Crystal & Symmetry & Case & Functional & Remark & Result \\
\hline
substitutional defect Mg_Mo in an unsupported 2H-MoSe$_2$ sheet one monolayer thick & - & - & rev-vdW-DF2 & such values missed their lab check & trap level E$_t$ − E$_v$ (+/0) -0.03 eV; trap depth E$_c$ − E$_t$ (+/0) 1.52 eV; Fermi-level position of the +1/0 charge-state transition, with the vacuum level as zero -5.56 eV; trap level E$_t$ − E$_v$ (0/-) 0.73 eV; trap depth E$_c$ − E$_t$ (0/-) 0.77 eV; Fermi-level position of the 0/-1 charge-state transition, with the vacuum level as zero -4.81 eV \\
single Sc atom inserted into an organosilicate glass network (SiCOH) with a 2:3 ratio of methyl groups to Si atoms & - & lowest-energy site per supercell, averaged over supercells & DFT (r2SCAN) & not checked against measurements; the glass is a bond-switching model & trap level E$_t$ − E$_v$ (2+/+) 1.94 eV; trap level E$_t$ − E$_v$ (+/0) 4.54 eV \\
w-aluminum nitride & - & Al-site W, M$_{tot}$ = 4 μ_B at q = -1, M$_{tot}$ = 5 μ_B at q = -2 & hybrid DFT (HSE06) & - & trap level E$_t$ − E$_v$ (-/2-) 5.19 eV; trap depth E$_c$ − E$_t$ (-/2-) 0.41 eV \\
silicon carbodiimide nitride (Si$_2$CN$_4$) & Aea2 & interstitial Ta atom & DD-RSH-CAM & a lower state may be missing; spin-orbit coupling matters here, and is left out; less sure for a partly filled d or f shell; a charge may not be stable; the carriers may be the host's own; this method missed its lab check & trap level E$_t$ − E$_v$ (4+/3+) 1.11 eV; trap depth E$_c$ − E$_t$ (4+/3+) 6.35 eV; trap level E$_t$ − E$_v$ (3-/4-) 7.43 eV; trap depth E$_c$ − E$_t$ (3-/4-) 0.03 eV \\
HZO (HfZrO$_4$) & Pc & Hf-site Sb, M$_{tot}$ = 0 μ_B at q = +1, M$_{tot}$ = 1 μ_B at q = 0 & DD-r²SCAN & one charge is never the lowest (negative U) & trap level E$_t$ − E$_v$ (+/0) 4.05 eV; trap depth E$_c$ − E$_t$ (+/0) 2.28 eV \\
B4 zinc oxide & - & Zn-site vanadium, M$_{tot}$ = 1 μ_B at q = +2, M$_{tot}$ = 2 μ_B at q = +1 & DFT (r2SCAN) & this method missed its lab check & trap level E$_t$ − E$_v$ (2+/+) 0.81 eV; trap depth E$_c$ − E$_t$ (2+/+) 0.44 eV \\
wurtzite BeO & P63mc & interstitial Ta & G0W0@r²SCAN + r²SCAN relaxation energies & a lower state may be missing; not converged with the cell's size; spin-orbit coupling matters here, and is left out; less sure for a partly filled d or f shell; an unsure finite-size correction; the host's gap may be too narrow; not checked against measurements & trap level E$_t$ − E$_v$ (2-/3-) 9.64 eV \\
MgZn$_7$Se$_8$ & F$\bar{4}$3m & Mg-site Pt, alloy with ordered site occupancies & hybrid DFT (HSE06) & spin-orbit coupling matters here, and is left out; less sure for a partly filled d or f shell; a charge may not be stable; the host's gap may be too narrow & trap level E$_t$ − E$_v$ (-/2-) 2.49 eV; trap depth E$_c$ − E$_t$ (-/2-) 0.00 eV \\
excess Ti atom in non-crystalline AlN & - & lowest-energy site per supercell, averaged over supercells & r²SCAN+rVV10 on r²SCAN geometries & not checked against measurements; a learned potential made the glass; an electronic state is unsure & trap level E$_t$ − E$_v$ (2+/+) 1.25 eV; trap level E$_t$ − E$_v$ (+/0) 2.07 eV \\
rutile GeO2 & P42/mnm & Ir on Ge's site, in its lowest form at each charge & hybrid DFT (HSE06) & not checked against measurements & trap level E$_t$ − E$_v$ (0/-) 2.81 eV; pressure coefficient of the energy separation from the VBM up to the (0/-1) level 14 meV/GPa; pressure coefficient of E$_C$ − ε(0/-1) 39 meV/GPa \\
β-gallium(III) oxide & C2/m & Ga-site Zr neighboring an O-site vacancy, with the Ga site 6-coordinated by O (⟨d⟩ = 2.00 Å) and the O site 3-coordinated by Ga (⟨d⟩ = 1.87 Å), net spin moment 1 μ_B at q = +2, 0 μ_B at q = +1, q = +2 metastable & DFT (r2SCAN) & one charge is never the lowest (negative U); the pair isn't bound at some charges; this method missed its lab check & trap level E$_t$ − E$_v$ (2+/+) 0.69 eV; trap depth E$_c$ − E$_t$ (2+/+) 2.33 eV \\
4H-SiC & P63mc & B on C's site next to Be on Si's site, in its lowest form at each charge & DFT (r2SCAN) & not checked against measurements & trap level E$_t$ − E$_v$ (-/2-) 1.67 eV; pressure coefficient of the energy separation from the VBM up to the (-1/-2) level 0 meV/GPa; pressure coefficient of E$_C$ − ε(-1/-2) 2 meV/GPa \\
α-quartz silica & P3$_2$21 & O-site F neighboring Si-site Hf, spin state with total moment 0 μB for defect charge +1 and 1 μB for defect charge 0, metastable form of the defect at charge +1 & HISS & it has rearranged away from the named sites; one charge is never the lowest (negative U); this method missed its lab check & trap level E$_t$ − E$_v$ (+/0) 6.34 eV; trap depth E$_c$ − E$_t$ (+/0) 2.64 eV \\
arsenic selenide (As$_2$Se$_3$) & C2/m & As-site Sr, 4i Wyckoff site, 3 Se neighbours, mean distance 2.47 Å & r²SCAN+rVV10 with HSE06 band edges + a hydrogenic model with r²SCAN's band mass & this method missed its lab check & trap level E$_t$ − E$_v$ (0/-) 0.00 eV; trap depth E$_c$ − E$_t$ (0/-) 1.06 eV \\
sapphire (aluminum oxide) & - & O-site C, spin state with total moment 1 μB for defect charge -1 and 0 μB for defect charge -2, metastable form of the defect at charge -1 & hybrid DFT (HSE06) & - & trap level E$_t$ − E$_v$ (-/2-) 4.21 eV; trap depth E$_c$ − E$_t$ (-/2-) 3.91 eV \\
c-silicon & - & Al at a substitutional site neighboring Au at a substitutional site, lowest-energy configuration for each charge state & DD-r²SCAN & the spin is unsure & trap level E$_t$ − E$_v$ (0/-) 0.59 eV; pressure coefficient of the energy separation from the VBM up to the (0/-1) level -4 meV/GPa; pressure coefficient of E$_C$ − ε(0/-1) -13 meV/GPa \\
HfO2 & Pca21 & Co on Hf's site & r²SCAN with HSE06 band edges & less sure for a partly filled d or f shell; the host's gap may be too narrow; this method missed its lab check & trap level E$_t$ − E$_v$ (-/2-) 2.28 eV; trap depth E$_c$ − E$_t$ (-/2-) 3.81 eV; trap level E$_t$ − E$_v$ (2-/3-) 5.10 eV; trap depth E$_c$ − E$_t$ (2-/3-) 0.99 eV \\
cubic diamond (carbon) & - & Re at a substitutional site, M$_{tot}$ = 2 μ_B at q = +1, M$_{tot}$ = 1 μ_B at q = 0 & DFT (r2SCAN) & this method missed its lab check & trap level E$_t$ − E$_v$ (+/0) 1.14 eV; trap depth E$_c$ − E$_t$ (+/0) 3.22 eV \\
Si substitutional at the Se site of freestanding single-layer 1T-HfSe$_2$ & - & - & r²SCAN+rVV10+SOC & such values missed their lab check & trap level E$_t$ − E$_v$ (-/2-) 0.80 eV; trap depth E$_c$ − E$_t$ (-/2-) -0.02 eV; Fermi-level position of the -1/-2 charge-state transition, with the vacuum level as zero -4.92 eV \\
Ni_W–V_S complex in free-standing monolayer 2H-WS$_2$ & - & - & r²SCAN+rVV10 & such values missed their lab check & trap level E$_t$ − E$_v$ (+/0) 0.22 eV; trap depth E$_c$ − E$_t$ (+/0) 1.76 eV; Fermi-level position of the +1/0 charge-state transition, with the vacuum level as zero -5.73 eV; trap level E$_t$ − E$_v$ (0/-) 1.44 eV; trap depth E$_c$ − E$_t$ (0/-) 0.53 eV; Fermi-level position of the 0/-1 charge-state transition, with the vacuum level as zero -4.51 eV \\
α-calcium fluoride & - & Ca-site Pb & G0W0@r²SCAN + r²SCAN relaxation energies & spin-orbit coupling matters here, and is left out; a charge may not be stable; the host's gap may be too narrow; not converged with the cell's size; not checked against measurements & trap level E$_t$ − E$_v$ (2+/+) 3.62 eV; trap level E$_t$ − E$_v$ (+/0) 3.47 eV \\
zinc-blende indium phosphide & F$\bar{4}$3m & interstitial In, lowest-energy configuration for each charge state & hybrid DFT (HSE06) & - & trap level E$_t$ − E$_v$ (3+/2+) 0.60 eV; pressure coefficient of the energy separation from the VBM up to the (+3/+2) level -13 meV/GPa; pressure coefficient of E$_C$ − ε(+3/+2) 101 meV/GPa \\
zircon-type hafnium silicate & - & Hf-site La neighboring an interstitial H atom, lowest-energy configuration for each charge state & DD-r²SCAN & not checked against measurements & trap level E$_t$ − E$_v$ (+/0) 0.94 eV; pressure coefficient of the energy separation from the VBM up to the (+1/0) level 2 meV/GPa; pressure coefficient of E$_C$ − ε(+1/0) 22 meV/GPa \\
Al$_7$BN$_8$ & Cm & interstitial Ag atom, alloy with ordered site occupancies & hybrid DFT (HSE06) & a lower state may be missing; less sure for a partly filled d or f shell; the host's gap may be too narrow; this method missed its lab check & trap level E$_t$ − E$_v$ (+/0) 3.54 eV; trap depth E$_c$ − E$_t$ (+/0) 1.51 eV; trap level E$_t$ − E$_v$ (0/-) 3.94 eV; trap depth E$_c$ − E$_t$ (0/-) 1.11 eV \\
GaAlSb$_2$ & P$\bar{4}$m2 & Al-site Si, alloy with ordered site occupancies & HSE06 + a hydrogenic model with r²SCAN's band mass & spin-orbit coupling matters here, and is left out; not converged with the cell's size; this method missed its lab check & trap level E$_t$ − E$_v$ (+/0) 1.08 eV; trap depth E$_c$ − E$_t$ (+/0) 0.01 eV \\
monoclinic ZrO2 & P21/c & Bi on Zr's site, net spin 1 μB at charge 0 and 0 μB at charge -1 & DD-r²SCAN & one charge is never the lowest (negative U) & trap level E$_t$ − E$_v$ (0/-) 2.23 eV; trap depth E$_c$ − E$_t$ (0/-) 3.78 eV \\
bixbyite indium(III) oxide & Ia$\bar{3}$ & In-site Sn neighboring an O-site vacancy, indium site having 6 oxygen neighbours, mean distance 2.19 Å, excess of spin-up over spin-down worth 1 μB at charge +2 and 0 μB at charge +1 & DD-r²SCAN & one charge is never the lowest (negative U); the pair isn't bound at some charges & trap level E$_t$ − E$_v$ (2+/+) 2.58 eV; trap depth E$_c$ − E$_t$ (2+/+) 0.94 eV \\
an adatom of F on the Se face on free-standing monolayer WSSe (Janus 2H) & - & - & hybrid DFT (HSE06) & such values missed their lab check & trap level E$_t$ − E$_v$ (0/-) 0.70 eV; trap depth E$_c$ − E$_t$ (0/-) 1.54 eV; Fermi-level position of the 0/-1 charge-state transition, with the vacuum level as zero -5.11 eV \\
sphalerite zinc telluride & - & Te-site vacancy neighboring a Te-site vacancy, lowest-energy configuration for each charge state & DD-r²SCAN & not checked against measurements & trap level E$_t$ − E$_v$ (2+/0) 1.14 eV; pressure coefficient of the energy separation from the VBM up to the (+2/0) level -139 meV/GPa; pressure coefficient of E$_C$ − ε(+2/0) 244 meV/GPa \\
Nb adatom on a freestanding 2H-MoS$_2$ monolayer & - & - & hybrid DFT (HSE06) & the same atoms are lower as another defect; such values missed their lab check & trap level E$_t$ − E$_v$ (+/0) 1.19 eV; trap depth E$_c$ − E$_t$ (+/0) 1.03 eV; Fermi-level position of the +1/0 charge-state transition, with the vacuum level as zero -5.18 eV; trap level E$_t$ − E$_v$ (0/-) 2.48 eV; trap depth E$_c$ − E$_t$ (0/-) -0.25 eV; Fermi-level position of the 0/-1 charge-state transition, with the vacuum level as zero -3.90 eV \\
Zn4SeS3 & P-43m & interstitial Cr, an ordered alloy & DD-RSH-CAM & a lower state may be missing; less sure for a partly filled d or f shell; this method missed its lab check & trap level E$_t$ − E$_v$ (2+/+) 1.80 eV; trap depth E$_c$ − E$_t$ (2+/+) 1.91 eV \\
hexagonal La2O3 & P-3m1 & Sc on La's site, net spin 0 μB at charge 0 and 1 μB at charge -1 & DFT (r2SCAN) & the host itself traps this carrier about as well; this method missed its lab check & trap level E$_t$ − E$_v$ (0/-) 4.12 eV; trap depth E$_c$ − E$_t$ (0/-) 0.11 eV \\